Computed values

When a S vacancy in RbDyS₂ (space group #166) (under the most favorable growth conditions for the defect) is calculated with r2SCAN+rVV10 with HSE06 band edges (remark: further charges may be stable), the formation energy at the VBM for charge state +2 is -3.26 eV, the formation energy at the VBM for charge state +1 is -1.49 eV and the formation energy at the VBM for charge state 0 is 1.35 eV. We ran DFT-r2SCAN on a random substitutional alloy of CaₓSr₁₋ₓO (x = 0.492) (space group #225) and found that its formation energy is -3.06 eV atom⁻¹. When a self-trapped electron in WN2 (space group Fd-3m) is calculated with DFT-r2SCAN (remark: no self-trapped carrier was found), the polaron self-trapping energy is 0.00 eV. When the (110) surface plane of Sr₂Hf₃O₈ (space group #12) (terminated by O over O and Sr) is calculated with DFT-r2SCAN, the filled surface-state position with respect to the VB maximum is 0.42 eV, the onset of empty surface states below the bulk CB edge is 0.19 eV and the mean in-plane tensile surface stress is 0.6 N/m.